Ga1 In3 S1 Se3, two-dimensional (2D) nanosheet, ε$_{biax}$ = -1.2% in plane / GGA-PBE / mean electron mass: 0.19 electron masses
Al3 As2 In1 P2 [Pmm2, #25] / GLLB-SC / mean electron mass: 0.31 electron masses
O4 Si1 Sn1 [C2, #5], P = 4.5 GPa / PBEsol+D3(BJ) / mean electron mass: 0.63 electron masses
Hf1 S1 Se3 Sn1 [P3m1, #156], (0001) plane strained biaxially by +1% / r²SCAN+D3(BJ) / mean electron mass: 0.42 electron masses
Cd2 Mg3 S3 Se3 Zn1 [Cm, #8], +3% uniaxial deformation along [010] / GGA-PBE / mean electron mass: 0.16 electron masses
Ca4 O1 P1 Sb1 [I4mm, #107], (001) plane strained biaxially by +1.6% / PBE+D3(BJ) / mean electron mass: 0.24 electron masses
GeZn3O4 [P3m1] / AM05 / mean electron mass: 0.25 electron masses
2H-MoTe2 [P63/mmc] / rev-vdW-DF2 / mean electron mass: 0.49 electron masses
YScInN3 [Cm] / GGA-PBEsol / mean electron mass: 0.36 electron masses
CaCdSi2O6 [C2/c] / r²SCAN / mean electron mass: 0.43 electron masses
Mo1 Se1 Te1 [P$\bar{6}$m2, #187] / rev-vdW-DF2 / mean electron mass: 0.71 electron masses
lonsdaleite (C) [P63/mmc], +2% biaxial strain in the (0001) plane / DFT-LDA / mean electron mass: 0.38 electron masses [measured: unstrained C (diamond, Fd-3m): electron mass = 0.386 m_e (single crystal, conductivity, time-resolved cyclotron resonance)]
Ge1 Te1, two-dimensional (2D) nanosheet, ε$_{biax}$ = -1.5% in plane / RPBE / mean electron mass: 0.15 electron masses
As2 S2 Se1, two-dimensional (2D) nanosheet, ε$_{biax}$ = +2% in plane / BLYP / mean electron mass: 1.42 electron masses
SrH2GeO4 [I-42d] / vdW-DF-cx / mean electron mass: 0.42 electron masses
Bi2 Na1 Nb1 O6 [P4mm, #99] / GGA-PBE / mean electron mass: 0.43 electron masses
Mg1 O2 Pb1 [P4/nmm, #129] / rev-vdW-DF2 / mean electron mass: 0.40 electron masses
Al1 In1 P2 [Pmn2$_{1}$, #31] / GGA-PBE / mean electron mass: 0.17 electron masses
La1 Li1 Mo2 O8 [I$\bar{4}$, #82] / GGA-PBEsol (remark: doubtful) / mean electron mass: 2.28 electron masses
As1 Ga3 P2 [Imm2, #44], -1.2% uniaxial deformation along [001] / GGA-PBE / mean electron mass: 0.07 electron masses
Pb2HfTiO6 [P4mm], +0.75% biaxial strain in the (100) plane / PBEsol+U / mean electron mass: 0.32 electron masses
Mo1 S1 Se1, two-dimensional (2D) nanosheet, +1.5% in-plane uniaxial strain perpendicular to the shortest lattice vector, other dimensions fixed / GGA-PBEsol / mean electron mass: 0.50 electron masses
C2 Si1 Ti1 [P3m1, #156] / WC (remark: doubtful) / mean electron mass: 0.81 electron masses
Pb3ZrTi2O9 [Pm] / GGA-PBE (remark: doubtful) / mean electron mass: 0.95 electron masses
YAl3O6 [R3], +1.6% uniaxial strain along [0001] / GLLB-SC / mean electron mass: 0.46 electron masses
Cl3 Cu4 I1 [P$\bar{4}$3m, #215], under biaxial strain of -3% in the (111) plane, other dimensions fixed / optB88-vdW / mean electron mass: 0.22 electron masses
C2 K2 O6 Zn1 [R$\bar{3}$m, #166] / r²SCAN / mean electron mass: 0.64 electron masses
Al1 N3 Sc1 Y1 [Imm2, #44], +1.2% uniaxial deformation along [001] / DFT-LDA (remark: doubtful) / mean electron mass: 0.28 electron masses
Al2 Ga1 N3 [P3m1, #156], under biaxial strain of +1.5% in the (10$\bar{1}$0) plane, other dimensions fixed / PBE+D3(BJ) / mean electron mass: 0.24 electron masses
Y2GeSiO7 [Cm], -1% biaxial strain in the (001) plane / WC / mean electron mass: 0.47 electron masses
K1 O8 Ta3 [Pmmn, #59] / GGA-PBE / mean electron mass: 1.07 electron masses
GaAlSeS [P3m1] / PBE+D3(BJ) / mean electron mass: 0.54 electron masses